First-principles data

Crystal & Symmetry & Theory & Result \\
\hline
RbTlSnTeS2 & Pnma & optB86b-vdW & calculated direct band gap 0.91 eV \\
pyrochlore Ti$_{2}$Bi$_{2}$O$_{7}$ & - & r2SCAN+rVV10 & volumetric mass density 7.62 g/cm^3; energy above the convex hull of competing phases 54 meV atom⁻¹; E$_{coh}$ per atom 5.61 eV atom⁻¹ \\